DFT results

HSE06 gives K4Sc3GaO8 (No. 166) a computed band gap with spin-orbit coupling of 4.94 eV.
r2SCAN+rVV10 shifted to the HSE06 gap predicts that Rb2KScBr6 (P21/c) has an onset of direct absorption at 1 per μm of 4.90 eV, a computed onset above band gap of 0.06 eV, an onset of direct absorption at 10 per μm of 4.98 eV, a direct absorption at 589 nm of 0.00 per μm and an efficiency of an ideal solar cell 0.5 μm thick by direct absorption of 0.0 %.
r2SCAN gives YAu3Al3 (No. 11) a mean Bader basin volume (Y) of 15.3 Å³, a mean Bader basin volume (Au) of 30.0 Å³ and a mean Bader basin volume (Al) of 8.6 Å³.
r2SCAN gives TiV3Al2C2 (No. 156) a field gradient Vzz (Ti) of 2.85 ×10²¹ V/m², a field gradient's asymmetry (Ti) of 0.00, a quadrupole coupling size (Ti) of 17.0 MHz and a highest NQR line (Ti) of 3.65 MHz.